Calculated properties

crystal & case & functional & remark & net Ni growth per cycle (100 °C) [atoms/nm²] & net Si growth per cycle (100 °C) [atoms/nm²] & net Ni growth per cycle (200 °C) [atoms/nm²] & net Si growth per cycle (200 °C) [atoms/nm²] & net Ni growth per cycle (300 °C) [atoms/nm²] & net Si growth per cycle (300 °C) [atoms/nm²] \\
\hline
thermal ALD, film: NiSi$_{2}$, starting surface: NiSi$_{2}$(111), Si-terminated, pulse sequence: Ni(PF$_{3}$)$_{4}$, Si$_{2}$H$_{6}$ & doses: 10 Pa for 2 s then 100 Pa for 10 s, with 5 s purges & a mean-field microkinetic model on rev-vdW-DF2 (worse than guessing on published processes) & this model missed its lab check; no growth of NiSi2; that may be false, as this functional puts deposition too far uphill & 0.00 & 0.00 & 0.00 & 0.00 & 0.00 & 0.00 \\